{"compound": "V_O in a-InGaZnO₄ (cooling rate 3 K/ps)", "system": "E_F at CBM, ½O₂ as reference state, 168-atom structure no. 5", "method": "r2SCAN", "remark": "a learned potential made the glass; not checked against measurements", "E_form,min + E_mig (long-range), charge +2 [eV]": 3.59}